Simulation summary

Q: What does r²SCAN give for 8H-SiC (space group P63mc)?
A: The lattice constant a is 3.079 Å and the lattice constant c is 20.14 Å.
Measurements on it find a = 3.079, c = 20.147 Å (8H, 300 K).

Task: estimate the PBEsol result for the (100) surface plane of tungsten digermanide (WGe2) (space group I4/mmm) (film 11.6 angstroms in thickness).
Answer: density of states within about 0.2 eV of the Fermi level 0.511 states/eV per atom

Task: estimate the PBE+D3(BJ) result for Ga substituting for Sn (site 1 of 2) in HfTiSn2S8 (space group P3m1) (1 in 6) (remark: doubtful).
Answer: net spin moment of the cell 0.105 μB and largest spin moment on one atom 0.014 μB

Q: What does PET-MAD-S 1.6+D3(BJ) (machine-learned potential) give for calcium zirconium sulfide (CaZrS3) (space group R32)?
A: The shear modulus (Hill average) is 27.18 GPa, the Young's modulus (Hill average) is 72.47 GPa, the elastic constant C11 is 101.8 GPa, the elastic constant C12 is 58.80 GPa, the elastic constant C13 is 55.11 GPa and the elastic constant C33 is 109.9 GPa.

Task: estimate the r²SCAN result for an isolated sheet of TaMoSe4.
Answer: work function 5.60 eV

Q: What does PET-OMat-S (machine-learned potential) give for Ge3C (space group P-6m2)?
A: The volume is 18.1 Å³/atom.

Q: What does WC give for CuSeS (100) (space group Pca2_1) (film 9.0 angstroms in thickness) (remark: doubtful: it includes the strain energy of another functional's geometry)?
A: The surface energy is 0.41 J/m2.

Q: What does PET-MAD-S 1.6 (machine-learned potential) give for a Mg dopant on a Tl site in LiCa2Tl (space group Fm-3m) (sublattice concentration 1/8)?
A: The substitution energy is 1.35 eV.

Q: What does PBE give for the (11-20) surface of Al2B3As5 (space group R3m) (7.2 Å film)?
A: The ionization energy is 5.07 eV.

Q: What does PBEsol give for Si3CGe2 (space group P3m1)?
A: The density of states within about 0.2 eV of the Fermi level is 0.144 states/eV per atom.

Q: What does r²SCAN give for C11b HfPd2 (at a (001) biaxial strain of +2.4%)?
A: The density of states within about 0.4 eV of the Fermi level is 0.510 states/eV per atom.

Q: What does PBEsol give for HfTi2N3 (110) (space group I4/mmm) (film 4.3 angstroms in thickness)?
A: The work function is 2.52 eV.

Q: What does PBEsol give for a neutral vacancy in gray antimony (Sb) (32-site supercell, all Δμ = 0 relative to the elemental phases)?
A: The formation energy is 1.35 eV.
Experiment gives Sb (rhombohedral, R-3m) a vacancy formation energy of 1.4 eV.

Task: estimate the PBEsol result for In2GaN3 (space group Cmc2_1) (remark: doubtful: it includes the strain energy of another functional's geometry).
Answer: formation energy -0.17 eV/atom

Q: What does PBE give for wurtzite indium(III) antimonide (11-20) (film 6.9 angstroms in thickness)?
A: The ionization energy is 4.86 eV.
Measurements on InSb (F-43m) find an ionisation energy of 4.77 eV (photothreshold).

Task: estimate the PET-MAD-S 1.6 (machine-learned potential) result for a Nb dopant on a Zr site in WZrSeTe3 (space group P3m1) (sublattice concentration 1/4) (remark: doubtful: it includes the strain energy of another functional's geometry).
Answer: substitution energy 1.25 eV